Sn$_{3}$Rb, thin film exposing the (0001) face, approximately 8 Å thick | DFT (PBEsol) | unit-cell parameter a: 7.603 Å | average nearest-neighbor distance: 3.125 Å | geometric thickness (center to center of the outermost atoms): 6.326 Å
Ta$_{3}$Ge$_{5}$Si in C2 | DFT (PBEsol) | unit-cell parameter a: 4.917 Å | lattice constant b: 8.510 Å | lattice constant c: 6.710 Å | ρ: 11.05 g/cm³ | average nearest-neighbor distance: 2.627 Å | β (conventional cell): 90.08 deg